Formula; Space group; Method; Result
zirconium manganese boride (ZrMnB4); Pbam, #55; DFT (r2SCAN); N(EF) 0.25 per eV per atom
Y10In3Bi3; P-62m; DFT (r2SCAN); "shear modulus 41.7 GPa; Young modulus 102 GPa; Poisson ratio (ν) 0.22; ρ 6.59 g/cm^3; bulk modulus 60.2 GPa; elastic anisotropy index Aᵁ 0.06"
In2AlN3; Cmc21; GW (G0W0@r2SCAN); calculated bandgap 2.20 eV
Ba2Ca6Pt intermetallic; Fm-3m, #225; DFT (r2SCAN); total spin magnetization with SOC 0.27 μB per formula unit